Simulation summary

[BLYP] B3N2P in #44, (100) in-plane biaxial strain of +3.6%: energy relative to the unstrained cell = 40.07 meV/atom, mean in-plane stress, positive in tension = 20.42 GPa
[r²SCAN] scheelite-type yttrium orthovanadate, -3% biaxial strain in (100), no Poisson relaxation: energy relative to the unstrained cell = 24.70 meV/atom, mean in-plane stress, positive in tension = -11.96 GPa
[r2SCAN+D3(BJ)] CsBrF2 in #166, (0001) in-plane biaxial strain of +1.5%: energy relative to the unstrained cell = 0.549 meV/atom, mean in-plane stress, positive in tension = 0.505 GPa
[r2SCAN+rVV10] 2H-tungsten disulfide in #194, [0001]–[11-20] shear strain: +1.2%: energy relative to the unstrained cell = 0.142 meV/atom, shear stress = 0.195 GPa
[HSE] SbTe5 in #10, (001) in-plane biaxial strain of +1%: energy relative to the unstrained cell = 0.754 meV/atom, mean in-plane stress, positive in tension = 0.374 GPa
[r²SCAN] Sr2HfO4 in #55, (001) in-plane biaxial strain of +3%: energy relative to the unstrained cell = 19.93 meV/atom, mean in-plane stress, positive in tension = 6.828 GPa
[LDA] MgZnSSe in #160, (10-10) in-plane biaxial strain of -1.6%: energy relative to the unstrained cell = 3.357 meV/atom, mean in-plane stress, positive in tension = -1.516 GPa
[r²SCAN] cubic perovskite strontium metasilicate, +3% uniaxial strain parallel to [110]: energy relative to the unstrained cell = 10.31 meV/atom, uniaxial stress, positive in tension = 11.14 GPa